Formula & Space group & Case & Method & Remark & Result \\
\hline
amorphous In-Ga-Zn oxide (In:Ga:Zn = 5:1:6) & - & 11 O atoms (those within 4 Å of the defect) at an O vacancy holding one H (charge +1; as H on metal; the missing O was bonded to 3 In; nearest metals In at 2.1 Å, In at 2.3 Å, In at 2.6 Å, In at 2.9 Å and In at 3.3 Å) & r²SCAN & not checked against measurements; a learned potential made the glass; without the cell's charged background, about 0.2 eV higher per unit of positive charge & mean O 1s binding energy shift in the initial-state approximation, relative to the same atoms without the defect 0.15 eV \\
Br-covered Ag(100) at a coverage of 12.0 Br atoms/nm², starting from the clean surface & - & removal of one surface atom as AgBr(g), 1.33 nm² surface cell & r2SCAN+rVV10 & not checked against measurements; a rebuilt layer, which a real surface needn't reach; an upper bound & energy cost of removal at the easiest site found, with any ligands abstracted from the surface 2.56 eV \\
AlNi & Pm$\bar{3}$m, #221 & dissolved Ga, element-rich limits at μ$_i$ = μ$_i$(pure element) or where a vacancy formation energy reaches zero, other compounds neglected & RPBE on r2SCAN geometries & the same calculation in r2SCAN missed its lab check; this route is in doubt & Ni-rich equilibrium activation enthalpy of diffusion via V_Ni, with its most stable site as the zero of energy 5.87 eV; activation energy for Al-vacancy-mediated diffusion at equilibrium under Ni-rich conditions, referenced to the most stable site 2.45 eV; activation energy for Ni-vacancy-mediated diffusion at equilibrium under Al-rich conditions, referenced to the most stable site 2.74 eV; Al-rich equilibrium activation enthalpy of diffusion via V_Al, with its most stable site as the zero of energy 3.49 eV \\
Al$_2$O$_3$ on (0001)-oriented Al$_{0.25}$Ga$_{0.75}$N & - & O atom (bonded to 2 Al at 1.69 to 1.74 Å with an angle of 130°; 3.0 Å from the defect's centre; 1.2 Å into the amorphous Al2O3 from the interface at the N face (000-1) of Al0.25Ga0.75N) at an O vacancy (charge +2; 3.9 Å into the amorphous Al2O3 from the interface at the N face (000-1) of Al0.25Ga0.75N) in a stack & HSE06 ΔSCF & atoms' shifts narrowly missed their lab check; one small model of the interface; the glass has partly ordered; includes a wider rearrangement of the stack; atoms move off their sites & E$_B$(O 1s, with defect) − E$_B$(O 1s, same atom without defect) -1.31 eV \\